DFT results

ZrRhCuSi2 (I-4m2), (100) surface, 5.6 Å film by HISS => calculated VBM–CBM gap 0.00 eV